Simulation summary

According to LAK with a full core hole on r2SCAN geometries, an O atom (neighbours Ga at 1.85 Å (which has 4 O), Ga at 1.86 Å (4 O), Zn at 2.10 Å (3 O); 3.36 Å from the defect) at an O vacancy (charge 0; the missing O was bonded to 2 Ga and 1 Zn; nearest metals Ga at 1.6 Å, Zn at 1.7 Å, Ga at 2.8 Å, Zn at 3.0 Å and Ga at 3.2 Å) in amorphous Ga-Zn-O with Ga:Zn = 1:1 (spectral broadening 1 eV, measured ZnO peak used as the energy calibration standard) (remark: not checked against measurements; a learned potential made the glass) has a peak absorption cross section at the oxygen K edge (1st peak out of 2) of 1.08 Mb and a cross section at the 2nd of 2 maxima in the O K-edge NEXAFS of 0.44 Mb.